Computed values

O at the asymmetric 22° grain boundary (10 -9 -1 7)/(5 -11 6 7) in hcp Ru, lowest arrangement found, 1.69 solute atoms per nm² / r2SCAN meta-GGA (remark: the solute changed the boundary's structure) / minimum O–Ru separation 1.93 Å / average net Bader charge per O solute atom -0.96 e / mean Voronoi cell volume of solute O 12.1 Å³